Computed values

| compound | space group | theory | remark | alloy formation energy referenced to the Fm-3m phases of calcium and silver [meV per atom] |
|---|---|---|---|---|
| CaAg | P4/mmm | PET-OMat-S (machine-learned potential) | doubtful: the cell and its end members may not have kept one structure | -320.8 |